Calculated properties

Within r2SCAN, substitutional Mn on the Sc site at the Al₃Sc(111)/Ru(0001) coincidence interface (one impurity atom per 0.87 nm², near-coincidence match of 3:13 surface cells, in-plane rotation 16.1°, misfit accommodated by straining the ruthenium 2.7% and 2.7%) (remark: not checked against measurements; an idealized interface, with no sites tried inside the Ru) is found to have an energy change on moving the solute from a substitutional site in bulk Al₃Sc to the most stable segregation site of -0.75 eV. Within RPBE, diffusion of the pair of substitutional Cl and a vacancy on N sites along the (11-21) twin boundary in WC-type TaN (remark: not checked against measurements) is found to have an activation energy for migration along [1-100] of 3.60 eV and an activation energy for migration along [11-2-6] of 5.00 eV. Within harmonic transition-state theory on r2SCAN+rVV10//rev-vdW-DF2, the reaction Rh(CH2CHCHCH2)(Cp)* → Rh(Cp)* + CH2CHCHCH2* on Rh(211) precovered with 7.9 O per nm² (A = 1.78 nm²) (remark: the same calculation in rev-vdW-DF2 missed its lab check on clean surfaces' barriers; the surface itself rearranges; the layer rearranges into a higher form than its reference, and a lower one may exist; only an estimate, as no saddle converged; the slab's lower magnetic state isn't used; may be too fast, as any rise to the separated fragments isn't counted) is found to have a log10 k_fwd (s⁻¹) at 200 °C of 9.2, a log10 k_fwd (s⁻¹) at 300 °C of 10.0, a log10 k_fwd (s⁻¹) at 400 °C of 10.5 and a log10(s_r) at 300 °C, with s_r the reactive sticking coefficient without blocking by the layer of 0.0. Within PBE0-D3(BJ)/SMD//B3LYP-D4, the F⁻-induced scission of the Ga–O bond of Ga(OH)₂(H₂O)-OSi(OH)₃ (a model cluster for Ga silicate) in water (3 additional explicit waters, etchant concentration 1 mol/L, via initial coordination of the entering group to the metal) (remark: this method missed its lab check; includes the metal's uptake of water; the metal may hold too few waters; forms with a further bridge, which can be much lower, were left out) is found to have a complexation free energy at 25 °C (reactant complex minus separated reactants) of -23.9 kJ/mol, a relative free energy of the pre-cleavage intermediate carrying a new non-aqua ligand on the metal (25 °C, sum of isolated reactants set to zero) of -35.0 kJ/mol and a G(TS2) − ΣG(isolated reactants) for Ga–O bond breaking with 2 H transfers at 25 °C of 16.1 kJ/mol. bis(dimethylamino)dimethylsilane (BDMADMS) adsorbed on the bare Al(111) surface (adsorbed as the whole molecule, 0.91 per square nanometre) was studied in r2SCAN+rVV10, where its E_def(surface) equals 0.42 eV, its energy cost of distorting the adsorbate from its free geometry to its adsorbed geometry equals 0.40 eV, its interaction energy (E_int) of the distorted fragments, adsorbate and surface equals -1.46 eV and its dispersion component of the adsorption energy from the nonlocal correlation functional equals -0.48 eV. Within r2SCAN+rVV10 with HSE06 band edges, interstitial lithium (Liᵢ) in greenockite (CdS) (each chemical potential set to the energy per atom of the pure element) (remark: a lower state may be missing; not checked against measurements) is found to have a formation energy with the Fermi level at midgap of -1.56 eV and a defect charge state q (E_F at midgap) of 1 e. Within HSE06, Au on Ga's site in zinc-blende GaAs [F-43m] (charge 0, spin 1, about C3v symmetry, nucleus: As with 4 Ga at 2.45 Å, 6.26 Å from the atom with the most spin, mean of 3 alike) (remark: the ground state is unsure; sensitive to the k-mesh; the isotropic part lacks core polarization; in a test radical the isotropic part was over 25% off the all-electron value) is found to have a smallest-magnitude principal value of the ⁷⁵As hyperfine tensor of 1.58 MHz, an intermediate-magnitude principal value of the ⁷⁵As hyperfine tensor of 1.87 MHz and an arsenic-75 hyperfine tensor eigenvalue with the largest absolute value of 14.7 MHz. gaseous RhCp(NH3) (name: ammine(cyclopentadienyl)rhodium) was studied in binary-encounter-Bethe (BEB) theory on G0W0 levels//ωB97X-D3(BJ) (remark: not checked against measurements), where its total electron-impact ionization cross section Q_ion(50 eV) equals 25.2 Å², its total electron-impact ionization cross section Q_ion(70 eV) equals 26.0 Å², its total electron-impact ionization cross section Q_ion(100 eV) equals 25.0 Å², its total electron-impact ionization cross section Q_ion(200 eV) equals 19.7 Å², its total electron-impact ionization cross section Q_ion(500 eV) equals 11.5 Å² and its total electron-impact ionization cross section Q_ion(1000 eV) equals 6.97 Å². AlAs (F-43m) with Te on 3.12% of the As sites (6.8×10²⁰ cm⁻³) (periodic array of neutral dopants, at the undoped r2SCAN lattice, no spin-orbit coupling) was studied in HSE06 on r2SCAN geometries (remark: not checked against measurements), where its impurity potential seen by electrons 0.00 eV from E_C at a crystal momentum transfer of 1.11 Å⁻¹ (rms matrix element × V_cell) equals 90 eV Å³. Co [Fm-3m, No. 225] (tensile loading in the [110] direction, uniaxial stress state) was studied in PBEsol (remark: past the first instability in PBEsol), where its transverse strain perpendicular to the loading direction and to [001] at 6.2% tensile strain equals 0.8 %, its transverse strain perpendicular to the loading direction and to [001] at 7.5% tensile strain equals 1.1 %, its transverse strain perpendicular to the loading direction and to [001] at 8.6% tensile strain equals 1.5 %, its transverse strain perpendicular to the loading direction and to [001] at 10% tensile strain equals 2.0 % and its transverse strain perpendicular to the loading direction and to [001] at 12.5% tensile strain equals 3.5 %. Within r2SCAN on HSE06 geometries, aluminum substituting for tin complexed with indium substituting for tin (Al_Sn–In_Sn) in cassiterite (SnO₂) (charge -1, spin 1/2, about Cs symmetry, nucleus: O with 1 Al at 1.95 Å and 2 Sn at 2.05 to 2.06 Å, 2.68 Å from the atom with the most spin, mean of 2 alike) is found to have an oxygen-17 quadrupole coupling constant (QCC) of 4.98 MHz and a spin-up minus spin-down electron count in the atom's Voronoi cell of 0.049 electrons. the reaction Mo(C6H6)2* → Mo(cyclo[CCHCHCHCHCH])(C6H6)* + H* on Si-terminated tetragonal MoSi2(112) precovered with 1.2 C6H6 per nm² (1.65 nm² cell) was studied in r2SCAN+rVV10//rev-vdW-DF2 (remark: the same calculation in rev-vdW-DF2 missed its lab check on clean surfaces' barriers; an adsorbed state may be short-lived), where its E_a from the adsorbed reactant equals 1.14 eV. Within r2SCAN, N on O's site in amorphous InGaZnO4 (at an O site originally bonded to Ga at 1.88 Å, Ga at 1.96 Å, Zn at 2.08 Å, In at 2.28 Å) (remark: a learned potential made the glass; not checked against measurements, and a related check on crystals missed; a single hole may be bound too weakly; one site in one model; includes a lasting rearrangement of the glass) is found to have an effective correlation energy U of -0.47 eV. Within r2SCAN on r2SCAN+rVV10 geometries, the reaction Si-CH3 + HBr → Si-Br + CH4 of one molecule with one Si-CH3 bond in OSG network (SiCOH) of composition Si₃₀C₁₀O₅₅H₃₀ with a third as many CH3 groups as silicon atoms (at one 1.83 Å Si–C linkage selected for a low-energy saddle point, target Si bonded to 3 O and 1 C, leaving C to 3 H and 1 Si, with Si–C–X angles of 110°, 110° and 112°) (remark: the same calculation in r2SCAN+rVV10 missed its lab check on reaction energies; the glass is a bond-switching model) is found to have an energy of reaction (referenced to the free gas and pristine glass, with the byproduct desorbed to the gas phase, negative when favorable) of -0.89 eV. the oxidative addition RhCl(CO)₂(g) + HF(g) → RhHClF(CO)₂(g) was studied in transition-state theory with Eckart tunneling on PBE0-D3(BJ)//ωB97X-D3(BJ) (remark: the same calculation in ωB97M-V missed its lab check on rates; may be far slower at low pressure), where its log10 of the bimolecular rate constant in cm³/(molecule·s) at 100 °C (high-pressure limit) equals -21.6, its log10 of the bimolecular rate constant in cm³/(molecule·s) at 200 °C (high-pressure limit) equals -19.8, its log10 of the bimolecular rate constant in cm³/(molecule·s) at 300 °C (high-pressure limit) equals -18.6 and its log10 of the bimolecular rate constant in cm³/(molecule·s) at 400 °C (high-pressure limit) equals -17.7. Within binary-encounter-Bethe (BEB) theory on G0W0 levels//ωB97X-D3(BJ), gaseous BH(iPr)2 (name: diisopropylborane) (remark: not checked against measurements) is found to have a total electron-impact ionization cross section Q_ion(12 eV) of 0.331 Å², a total electron-impact ionization cross section Q_ion(15 eV) of 2.32 Å², a total electron-impact ionization cross section Q_ion(20 eV) of 7.09 Å², a total electron-impact ionization cross section Q_ion(30 eV) of 14.0 Å², a total electron-impact ionization cross section Q_ion(50 eV) of 19.4 Å² and a total electron-impact ionization cross section Q_ion(70 eV) of 20.4 Å².